DFT results

[RPBE] adsorbed Nb monomer at a type-B step (triangular microfacet) on Al(111) (remark: the same calculation in r2SCAN+rVV10 missed its lab check on barriers; a lower site may have been missed; the adatom is metastable, as it's lower once it enters or rearranges the surface; it may sink or react before it hops): activation energy for adatom hopping on the upper terrace = 0.117 eV